Pd3Pb2S2 (R-3m) by r2SCAN -> palladium 4d density of states at the Fermi energy per eV per palladium atom 0.27, lead 6s density of states at the Fermi energy per eV per lead atom 0.043, lead 6p density of states at the Fermi energy per eV per lead atom 0.12, sulfur 3p density of states at the Fermi energy per eV per sulfur atom 0.24